| Formula | Symmetry | Case | Theory | Remark | Result | expt. |
|---|---|---|---|---|---|---|
| Ba$_2$SrMn$_2$O$_8$ (barium strontium manganese oxide) | R-3m | - | r²SCAN | - | formation energy -2.55 eV/atom | - |
| Cs$_2$InScS$_4$ (cesium indium scandium sulfide) | P-3m1 | - | HSE06 | - | lowest optical phonon at the zone centre (negative if imaginary) 43.39 cm⁻¹ | - |
| Au$_4$Cu intermetallic | I4/mmm | - | HSE12 | - | calculated band gap 0.00 eV | - |
| SrO (strontium oxide) | P6$_3$/mmc | using the BaO cell parameters | vdW-DF2 | - | lowest optical phonon at the zone centre (negative if imaginary) -41.26 cm⁻¹ | - |
| Sr$_6$HfO$_8$ (strontium hafnium oxide) | Fm-3m | - | DSH+SOC | - | calculated smallest direct gap 6.762 eV | - |
| cubic Hf$_3$N$_4$ | I-43d | uniaxial strain ∥ [110]: +3%, transverse dimensions constant | LC-ωPBE | - | calculated band gap 6.78 eV | unstrained Hf3N4 (cubic (c-Hf3N4), I-43d): band gap = 1.8 eV |
| Hf4AuGaN2 | P-6m2 | - | LDA | doubtful: it includes the strain energy of another functional's geometry | formation energy -1.33 eV/atom | - |
| LiZrRhPb intermetallic | F-43m | - | DD-r²SCANH | - | calculated smallest direct gap 2.161 eV | - |
| Br1 Cl4 I1 Rb2 Se1 | I4mm | [100]–[001] shear strain: +2.25% | PBEsol | without LO-TO splitting | highest zone-center phonon frequency 264 cm-1 | - |
| Hf2Se4IBr3 | P1 | - | MACE-MPA-0+D3(BJ) (machine-learned potential) | - | shear modulus (Hill average) 16.69 GPa; Young's modulus (Hill average) 41.47 GPa; highest zone-centre vibration of the computed cell 285.1 cm⁻¹; energy of mixing from HfSe2I2 and HfSe2Br2 in the C2/m structure 5.760 meV/atom; Poisson's ratio (Hill average) 0.242 | - |
| Sr$_2$PdAuN (strontium palladium gold nitride) | P4/mmm | - | LDA | - | formation energy -0.51 eV/atom | - |
| Hf4Cr | I4/m | - | r²SCAN | without LO-TO splitting | highest zone-center phonon frequency 227 cm-1 | - |
| Ta3In | Pm-3n | - | PBEsol | - | volume 18.2 Å³/atom | - |
| BaHfBi$_2$ intermetallic | R-3m | (0001) in-plane biaxial strain of +1% | HSE06 | without LO-TO splitting | highest zone-center phonon frequency 125 cm-1 | - |
| TaFeNiAl intermetallic | F-43m | using the TaFeIrAl cell parameters | PBEsol | - | net magnetic moment 0.36 μB/atom | - |
| LuTi2InC | P4/mmm | on the lattice of ScTi2InC | SCAN | - | density of states within about 0.2 eV of the Fermi level 0.623 states/eV per atom | - |
| VFeP | P63/mmc | - | PBEsol | - | density of states within about 0.2 eV of the Fermi level 1.104 states/eV per atom | - |
| La2 O5 Se1 | Aem2 | - | HSE06+D3(BJ) | - | lowest optical phonon at the zone centre (negative if imaginary) -42.57 cm⁻¹ | - |
| ScCu$_2$GaO$_4$ (scandium copper gallium oxide) | P-3m1 | - | PET-OMat-S (machine-learned potential) | without LO-TO splitting | highest zone-center phonon frequency 718 cm-1 | - |
| Cd2 Hg1 Se1 Te2 | Cm | - | HSE12s | - | calculated band gap 0.93 eV | - |
| Sc5YN6 | P2/m | - | rMS-RPBEl | - | calculated smallest direct gap 0.229 eV | - |
| TaZr$_4$Zn$_3$ intermetallic | P4/mmm | - | PBEsol | - | bulk modulus 119 GPa | - |
| triclinic CuWO$_4$ | - | - | PBEsol | not the ground state; doubtful: two programs disagree under PBEsol | density of states within about 0.4 eV of the Fermi level 0.210 states/eV per atom | - |
| Rb$_2$TlI$_3$ (rubidium thallium iodide) | Immm | - | PBEsol | - | lowest optical phonon at the zone centre (negative if imaginary) 23.53 cm⁻¹; mean electronic relative permittivity 3.705; long-wavelength refractive index (mean over directions) 1.925 | - |